Calculated properties

- Sr4Ag4Te3SBr4 in I4mm: BEEF-vdW electron effective mass 0.22 m₀